Calculated properties

As, two-dimensional crystal by PBEsol (remark: without LO-TO splitting) => highest phonon wavenumber at q = 0 (without LO–TO splitting) 313 1/cm